Formula & Theory & Remark & Energy change on adsorbing an isolated atom on the surface (negative if bound) [eV] \\
\hline
single Ru adatom on Cu(100) with Zr in a quarter of its top layer & RPBE & the same calculation in r2SCAN+rVV10 missed its lab check on metal adatoms; a lower site may have been missed; the adatom is metastable, as it's lower once it enters or rearranges the surface; probably depends on the cell's size; the added element's arrangement is assumed & -5.076 \\